| compound | symmetry | functional | number of electrons in occupied 4s states per As atom | centre of gravity of the occupied As 4s states with respect to the top of the valence band [eV] | number of electrons in occupied 4p states per As atom | centre of gravity of the occupied As 4p states with respect to the top of the valence band [eV] |
|---|---|---|---|---|---|---|
| Be2MgAs2 | #164 | r²SCAN | 1.4 | -11.43 | 4.1 | -3.48 |